DFT results

RPBE//rev-vdW-DF2 run on CHCCCH adsorbed on Al/Ru-terminated RuAl(110) (remark: the same calculation in rev-vdW-DF2 missed its lab check) finished: ΔE_ads (negative for stable adsorption) = -2.97 eV, formation energy referenced to gas-phase CH4 and H2 = 6.04 eV
optB88-vdW//rev-vdW-DF2 run on NO adsorbed on Ru(0001) precovered with 1.3 hfac per nm², 1.59 nm² cell, hfac: hexafluoroacetylacetonate (remark: the same calculation in rev-vdW-DF2 missed its lab check on clean surfaces) finished: ΔE_ads (negative for stable adsorption) = -2.86 eV